gaseous ZrI4
functional: PBE0-D3(BJ)
distance from the central Zr to the ligand I atom: 2.676 Å
partial charge on the central Zr from IAO population analysis: 0.84 e
QTAIM charge on the central Zr: 1.98 e